DFT results

Al5CoNb (P4/mmm); r²SCAN; density of states within about 0.4 eV of the Fermi level: 0.444 states/eV per atom
Ba2Se4Ti (I4/mmm); PET-OMat-S (machine-learned potential); shear modulus (Hill average): 21.48 GPa; Young's modulus (Hill average): 55.81 GPa; elastic constant C11: 82.19 GPa; elastic constant C12: 27.11 GPa; elastic constant C13: 28.63 GPa; elastic constant C33: 83.61 GPa
Sn3Ge2SiN8 (Cm), neutral Si-on-Sn antisite (4-fold site), 28-atom cell, from the pure elements; r²SCAN; formation energy: -1.7 eV
AuCu4Si (C2/m), neutral Si antisite on the Au site, 24-atom supercell; r²SCAN; mean outward shift of the defect site's first shell of neighbours: -0.081 Å; largest shift of a host atom: 0.242 Å
(100)-oriented Ge2OSc4 surface (I4/mmm), film thickness 8.3 Å; LDA; work function: 3.3 eV
(101)-oriented Nb3Si2 surface (P4/mbm), film thickness 10.8 Å; mBEEF; density of states within about 0.2 eV of the Fermi level: 0.547 states/eV per atom
Ni6Pt (R-3m); EAM (force field); elastic constant C44: 64.12 GPa; Poisson's ratio (Hill average): 0.323; longitudinal speed of sound in a polycrystal: 4.919 km/s; transverse speed of sound in a polycrystal: 2.518 km/s; elastic Debye temperature: 372.7 K
Sn2ZnO3 (Pmn21), sheet, 1 layer; r²SCAN; computed smallest direct gap: 2.605 eV